the surface reaction CH3OH(ads) → CH3(ads) + OH(ads) on C6H6-covered Mo(110) (1.7 C6H6 per nm²) (slab area 1.75 × 10⁻¹⁴ cm² per cell) was studied in RPBE//rev-vdW-DF2 (remark: the program warned about an electronic state; the clean surface's cell may differ in width), where its change in apparent activation energy relative to the clean surface, both measured from the gas phase equals 0.01 eV.

Within r2SCAN+rVV10//rev-vdW-DF2, the reaction Ru(acac)2* → Ru(acac)* + acac* on Al-terminated RuAl(100) precovered with 7.4 Al per nm² (1.61 nm² cell, acac: acetylacetonate) (remark: the same calculation in rev-vdW-DF2 missed its lab check on clean surfaces' barriers; the clean surface was searched harder than the layer; it binds differently on the clean surface; the clean surface's cell may differ in width) is found to have a change in apparent activation energy relative to the clean surface, both measured from the gas phase of -0.78 eV.

the elementary step (CH3)2NNH2(ad) → CH3N(CH2)NH2(ad) + H(ad) on acac-modified Rh(111) (ligand density 1.9 nm⁻²) (1.57 nm² cell, acac: acetylacetonate) was studied in rev-vdW-DF2 (remark: this method missed its lab check on clean surfaces' barriers; the barrier may be too high, as the path starts above the reactants' lowest state; the clean surface's cell may differ in width), where its change in apparent activation energy relative to the clean surface, both measured from the gas phase equals 0.03 eV.

the reaction Ir(EtCp)(chd)* → Ir(EtCp)* + chd* on Ir(111) precovered with 5.6 CO per nm² (1.61 nm² cell, chd: 1,3-cyclohexadiene) was studied in rev-vdW-DF2 (remark: this method missed its lab check on clean surfaces' barriers; the barrier may be too high, as the path starts above the reactants' lowest state; the clean surface's value is doubtful; DFT didn't follow the whole path), where its change in apparent activation energy relative to the clean surface, both measured from the gas phase equals 0.77 eV.